At the harmonic transition-state theory on optB88-vdW//rev-vdW-DF2 level, the dissociation step *Rh(CH$_2$CHCH$_2$)$_2$(CH$_2$CHCH) → *Rh(CH$_2$CHCH$_2$)$_2$ + *CH$_2$CHCH on the (100) facet of Rh (remark: the same calculation in rev-vdW-DF2 missed its lab check on barriers; a bond is so stretched that an adsorbate may be little more than its pieces; the path may not begin at the reactant's pose) shows a log10(k$_1$/s⁻¹), forward step, T = 200 °C of 11.3, a log10(k$_1$/s⁻¹), forward step, T = 300 °C of 11.7 and a log10(k$_1$/s⁻¹), forward step, T = 400 °C of 11.9.
According to harmonic transition-state theory on RPBE//rev-vdW-DF2, Br transfer from adsorbed SiBrCH3 to the Si/Ti-terminated C54-TiSi2(131) surface (unit cell with a < b < c) to give SiCH3* and Br* has a log10(k$_1$/s⁻¹), forward step, T = 200 °C of 11.6, a log10(k$_1$/s⁻¹), forward step, T = 300 °C of 11.7, a log10(k$_1$/s⁻¹), forward step, T = 400 °C of 11.7 and a log10 of the reverse rate coefficient in s⁻¹ per surface site at 300 °C, for unit coverages of the reacting species of 2.3.
According to harmonic transition-state theory on optB88-vdW//rev-vdW-DF2, SiH$_2$Br$_2$* dissociation to SiHBr$_2$* + H* over Si-terminated HfSi(210) (lattice constants b < c < a) (remark: the same calculation in rev-vdW-DF2 missed its lab check on barriers; it probably has a faster way to split) has a log10(k$_1$/s⁻¹), forward step, T = 200 °C of 8.4, a log10(k$_1$/s⁻¹), forward step, T = 300 °C of 9.2, a log10(k$_1$/s⁻¹), forward step, T = 400 °C of 9.7, a log10 of the reverse rate coefficient in s⁻¹ per surface site at 300 °C, for unit coverages of the reacting species of 7.2 and a base-10 logarithm of the reactive sticking coefficient at 300 °C of 0.0.
According to harmonic transition-state theory on rev-vdW-DF2, the reaction Ni(Me-amd)* + H* → Ni* + HMe-amd* on Ni/Si-terminated NiSi(010) (axes b < a < c) (HMe-amd: N,N'-dimethylacetamidine, Me-amd: N,N'-dimethylacetamidinate) (remark: this method missed its lab check on barriers; the saddle is only one stage's, and another may be higher; DFT didn't follow the whole path) has a log₁₀(k$_1$/s⁻¹), forward step, per site with θ = 1 for each adsorbed reactant, T = 200 °C of 0.8, a log₁₀(k$_1$/s⁻¹), forward step, per site with θ = 1 for each adsorbed reactant, T = 300 °C of 3.0, a log₁₀(k$_1$/s⁻¹), forward step, per site with θ = 1 for each adsorbed reactant, T = 400 °C of 4.5 and a log10 of the reverse rate coefficient in s⁻¹ per surface site at 300 °C, for unit coverages of the reacting species of 6.5.
According to harmonic transition-state theory on rev-vdW-DF2, ring-opening reaction of cyclo[C(O)CCHCHCCCH$_2$CH$_2$]* to adsorbed CHCHCC(O)CH$_2$CH$_2$CC over Ir(100) (remark: this method missed its lab check on barriers) has a log10(k$_1$/s⁻¹), forward step, T = 200 °C of 4.2, a log10(k$_1$/s⁻¹), forward step, T = 300 °C of 5.8, a log10(k$_1$/s⁻¹), forward step, T = 400 °C of 7.0 and a log10 k$_b$(300 °C) in s⁻¹, backward reaction of -0.9.
At the harmonic transition-state theory on r²SCAN+rVV10//rev-vdW-DF2 level, the reaction CH3CH* → CH3C* + H* on Al/Cu-terminated η2-CuAl(001) (axes b < c < a) (remark: the same calculation in rev-vdW-DF2 missed its lab check on barriers) shows a log10(k$_1$/s⁻¹), forward step, T = 200 °C of -1.7, a log10(k$_1$/s⁻¹), forward step, T = 300 °C of 1.0, a log10(k$_1$/s⁻¹), forward step, T = 400 °C of 2.8 and a log10 of the reverse rate coefficient in s⁻¹ per surface site at 300 °C, for unit coverages of the reacting species of 3.5.
At the harmonic transition-state theory on r²SCAN+rVV10//rev-vdW-DF2 level, the elementary step Al(CH$_3$CH(CH$_2$)CH$_3$)I* → AlI* + CH$_3$CH(CH$_2$)CH$_3$* on Al-terminated D0_23 ZrAl$_3$(110) (remark: the same calculation in rev-vdW-DF2 missed its lab check on barriers) shows a log10(k$_1$/s⁻¹), forward step, T = 200 °C of 7.2, a log10(k$_1$/s⁻¹), forward step, T = 300 °C of 8.1, a log10(k$_1$/s⁻¹), forward step, T = 400 °C of 8.7 and a log10 of the reverse rate coefficient in s⁻¹ per surface site at 300 °C, for unit coverages of the reacting species of 11.7.
At the harmonic transition-state theory on rev-vdW-DF2 level, chlorine transfer from adsorbed Al(N(CH$_3$)$_2$)Cl to the Al-terminated Ni$_2$Al$_3$(10$\bar{1}$1) surface leaving adsorbed Al(N(CH$_3$)$_2$) (remark: this method missed its lab check on barriers) shows a log10(k$_1$/s⁻¹), forward step, T = 200 °C of 7.9, a log10(k$_1$/s⁻¹), forward step, T = 300 °C of 8.7, a log10(k$_1$/s⁻¹), forward step, T = 400 °C of 9.3 and a log10 of the reverse rate coefficient in s⁻¹ per surface site at 300 °C, for unit coverages of the reacting species of 8.8.
According to harmonic transition-state theory on RPBE//rev-vdW-DF2, the reaction Al(dmap)(CH3)2* → Al(CH3)2* + dmap* on Cu(111) (dmap: 1-dimethylamino-2-propoxide) (remark: DFT didn't follow the whole path; the reactant is unbound in this method, so this means little) has a log10(k$_1$/s⁻¹), forward step, T = 200 °C of -3.3, a log10(k$_1$/s⁻¹), forward step, T = 300 °C of -0.4 and a log10(k$_1$/s⁻¹), forward step, T = 400 °C of 1.6.
At the harmonic transition-state theory on r²SCAN+rVV10//rev-vdW-DF2 level, acac loss from adsorbed Ru(acac)2(CO)$_2$, giving Ru(acac)(CO)$_2$* and acac*, over Ru(0001) at a precoverage of 5.7 CO per nm² (1.59 nm² cell, acac: acetylacetonate) (remark: the same calculation in rev-vdW-DF2 missed its lab check on clean surfaces' barriers; a lower path may have been missed; DFT didn't follow the whole path; may be too fast, as any rise to the separated fragments isn't counted) shows a log10(k$_1$/s⁻¹), forward step, T = 200 °C of 1.2, a log10(k$_1$/s⁻¹), forward step, T = 300 °C of 3.4 and a log10(k$_1$/s⁻¹), forward step, T = 400 °C of 5.0.
At the harmonic transition-state theory on r²SCAN+rVV10//rev-vdW-DF2 level, the reaction WOF4* → WOF3* + F* on Si-terminated tetragonal WSi2(112) precovered with 3.2 N(CH3)2 per nm² (1.24 nm² cell) (remark: the same calculation in rev-vdW-DF2 missed its lab check on clean surfaces' barriers; DFT didn't follow the whole path; may be too fast, as any rise to the separated fragments isn't counted) shows a log10(k$_1$/s⁻¹), forward step, T = 200 °C of 5.0, a log10(k$_1$/s⁻¹), forward step, T = 300 °C of 6.2 and a log10(k$_1$/s⁻¹), forward step, T = 400 °C of 7.0.
According to harmonic transition-state theory on optB88-vdW//rev-vdW-DF2, CF$_2$C(O)CHC(CF$_3$)O* → CF$_3$C(O)CHC(CF)O* + F* on Al/Cu-terminated θ-CuAl$_2$(101) (remark: the same calculation in rev-vdW-DF2 missed its lab check on barriers; the saddle has no imaginary mode on a rigid slab) has a log10(k$_1$/s⁻¹), forward step, T = 200 °C of 10.0, a log10(k$_1$/s⁻¹), forward step, T = 300 °C of 10.3, a log10(k$_1$/s⁻¹), forward step, T = 400 °C of 10.5 and a log10 of the reverse rate coefficient in s⁻¹ per surface site at 300 °C, for unit coverages of the reacting species of -10.4.